First-principles data

Q: What does transition-state theory on optB88-vdW//r²SCAN+rVV10 give for the reaction MoO2Cl2 → MoOCl2* + O* at a full inhibitor layer of butanethiol (bound by BuSH → C4H9S* + ½ H2; 7.0 per nm²), less one molecule per cell, on bare rhodium(111) (0.99 nm² cell, gas at 10 Pa) (remark: not checked against measurements; an unconfirmed saddle; its electronic state is in doubt; r2SCAN+rVV10's magnetism here may be an artefact; the reference layer relaxed to a lower form; with estimated vibrations)?
A: The log10 of the rate constant of the reaction from the adsorbed state in s⁻¹ (400 °C) is -3.3.

Q: What does transition-state theory on rev-vdW-DF2//r²SCAN+rVV10 give for the reaction [C6H6N]* + Ru(EtCp)(NC4H4) → EtCp* + [C6H6N]Ru(NC4H4) (Ru(EtCp)(NC4H4) = (ethylcyclopentadienyl)(pyrrolyl)ruthenium) at a full inhibitor layer of aniline (bound by aniline → C6H6N* + ½ H2; 4.5 per nm²) on bare TiN(100) (1.78 nm² cell, gas at 10 Pa) (remark: not checked against measurements; from a constrained structure, not a true saddle; its electronic state is in doubt; with estimated vibrations)?
A: The log10 of the rate constant of the reaction from the adsorbed state in s⁻¹ (250 °C) is -51.3.

Task: estimate the transition-state theory on rev-vdW-DF2//r²SCAN+rVV10 result for the reaction O-H* + HfCl4 → O-HfCl3* + HCl at a full inhibitor layer of butanethiol (bound by BuSH + OH* → C4H9S* + H2O; 5.7 per nm²), less one molecule per cell, on wurtzite CoO(0001) with 5.7 bridging OH per nm² (a model of cobalt's native oxide) (1.40 nm² cell, gas at 10 Pa) (remark: not checked against measurements; from a constrained structure, not a true saddle; the top may be a constrained point on the way into the layer; this method nearly closes the oxide's gap; with estimated vibrations).
Answer: log10 of the rate constant of the reaction from the adsorbed state in s⁻¹ (250 °C) 3.3

Task: estimate the transition-state theory on rev-vdW-DF2//r²SCAN+rVV10 result for the reaction [C4H9S]* + Si(OH)(OtBu)3 → OH* + [C4H9S]Si(OtBu)3 (Si(OH)(OtBu)3 = tris(tert-butoxy)(hydroxy)silane) at a full inhibitor layer of butanethiol (bound by BuSH → C4H9S* + ½ H2; 6.1 per nm²) on bare copper(111) (1.48 nm² cell, gas at 10 Pa) (remark: not checked against measurements; a surface atom is drawn up, over an unknown barrier; an inhibitor lifts off the surface, over an unknown barrier; from a constrained structure, not a true saddle; with estimated vibrations).
Answer: log10 of the rate constant of the reaction from the adsorbed state in s⁻¹ (250 °C) -28.4

Task: estimate the transition-state theory on HSE06-D3(BJ)//r²SCAN+rVV10 result for the reaction MoCl5 → MoCl4* + Cl* at a full inhibitor layer of aniline (bound by aniline + OH* → C6H6N* + H2O; 3.3 per nm²) on hydroxylated hexagonal La₂O₃(0001) slab with a surface OH concentration of 10.0 nm⁻² (1.20 nm² cell, gas at 10 Pa) (remark: not checked against measurements; a higher saddle may lie on the way; an unconfirmed saddle; other bonds change too; the adsorbed precursor is ionized, so this holds only at about one per cell; the inhibitors move aside, over an unknown barrier; the slab has a lower form; the surface has many forms, and lower ones may exist; with estimated vibrations).
Answer: log10 of the rate constant of the reaction from the adsorbed state in s⁻¹ (400 °C) 6.8

Q: What does transition-state theory on optB88-vdW//r²SCAN+rVV10 give for the reaction [C6H13S]* + MoO2Cl2 → Cl* + [C6H13S]MoO2Cl* at a full inhibitor layer of hexanethiol (bound by HexSH → C6H13S* + ½ H2; 5.9 per nm²), less one molecule per cell, on bare Mo(110) (1.54 nm² cell, gas at 10 Pa) (remark: not checked against measurements; from a constrained structure, not a true saddle; the adsorbed precursor is ionized, so this holds only at about one per cell; the reference layer relaxed to a lower form; the top may be a constrained point on the way into the layer; with estimated vibrations)?
A: The log10 of the rate constant of the reaction from the adsorbed state in s⁻¹ (400 °C) is 3.8.

Task: estimate the transition-state theory on rev-vdW-DF2//r²SCAN+rVV10 result for the reaction Mo(CO)6 → Mo(CO)5* + CO at a full inhibitor layer of octylphosphonic acid (bound by OctPO3H2 + OH* → PC8H18O3* + H2O; 4.1 per nm²) on amorphous SiO₂ surface bearing 4.1 OH groups per nm² (1.45 nm² cell, gas at 10 Pa) (remark: not checked against measurements; from a constrained structure, not a true saddle; one patch of a glass that a learned potential made; the slab has a lower form; with estimated vibrations).
Answer: log10 of the rate constant of the reaction from the adsorbed state in s⁻¹ (250 °C) -49.4

Task: estimate the transition-state theory on rev-vdW-DF2//r²SCAN+rVV10 result for the reaction Hf(MeCp)2Me2 → C14H19Hf* + H* (by C-H scission; Hf(MeCp)2Me2 = dimethylbis(methylcyclopentadienyl)hafnium) at a full inhibitor layer of butanethiol (bound by BuSH → C4H9S* + ½ H2; 5.7 per nm²) on bare ruthenium(0001) (1.57 nm² cell, gas at 10 Pa) (remark: not checked against measurements; from a constrained structure, not a true saddle; with estimated vibrations).
Answer: log10 of the rate constant of the reaction from the adsorbed state in s⁻¹ (250 °C) -44.5